Simulation summary

## Ge$_2$SiSe$_3$ (P2$_1$/m)
r2SCAN+rVV10 results
mass per unit volume: 4.43 g cm⁻³
formation energy ΔE$_{cp}$ relative to the most competing phases: 86 meV/atom
cohesive energy: 3.75 eV atom⁻¹
N(E$_F$): 0.04 per eV per atom

## Ba2LaZnTe2 (P-3m1)
r²SCAN results
net spin moment: 0.00 μ_B/atom

## Ca4CrIrV2O12 (P-1)
r2SCAN+U results
bulk modulus B$_0$: 198 GPa

## YBiZrO$_5$(10-17) slab (R3m)
r2SCAN+rVV10 results
E$_{surf}$: 1.00 J/m^2

## PbBi$_2$MgTi$_2$O$_9$ (P3c1)
HSE06 results
heat of formation: -2.17 eV atom⁻¹

## Cr$_3$MnB$_8$ (Pm)
r²SCAN results
elastic shear modulus: 237 GPa
modulus of elasticity: 547 GPa

## KGa$_5$SnP$_6$ (P3m1), temperature: 300
Boltzmann equation in PET-MAD, on a structure that the potential relaxed and DFT didn't results
wave-like tunneling fraction of κ$_L$ at room temperature from the Boltzmann transport equation with a machine learning potential: 0.65 %
Γ$_{4ph}$/Γ$_{total}$ of heat-carrying modes (300 K, BTE, ML potential): 10.2 %
phonon mean free path at which the normalized cumulative κ$_L$ reaches 0.5 (BTE with an MLFF, T = 300 K): 71.6 nm
aa component of the lattice thermal conductivity tensor at room temperature (phonon Boltzmann equation, ML interatomic potential): 20.05 W m-1 K-1
lattice thermal conductivity along the b axis at room temperature from the Boltzmann transport equation with a machine-learning potential: 20.05 W m-1 K-1
lattice thermal conductivity along [001] at room temperature obtained by solving the BTE with MLIP force constants: 4.16 W m-1 K-1

## Bi$_{17}$As$_2$ (R3m)
r2SCAN+rVV10 results
mass per unit volume: 9.54 g cm⁻³
formation energy ΔE$_{cp}$ relative to the most competing phases: 21 meV/atom
cohesive energy: 2.59 eV atom⁻¹
N(E$_F$): 0.16 per eV per atom